Simulation summary

Compound, Space group, observed, Method, Result
Fe5BPb2, "I4/mcm, no. 140", -, r²SCAN, "density ρ 9.596 g/cm³; mean NN distance 2.298 Å; lattice parameter a 10.55 Å; c-axis length 4.379 Å; ⟨d_NN⟩ (Pb site, 10-fold coordination) 2.924 Å"
beta-cristobalite-type GeO2, "I-42d, no. 122", GeO2 (amorphous): optical gap = 5.63 eV, GW (G₀W₀@PBEsol), calculated electronic band gap 6.42 eV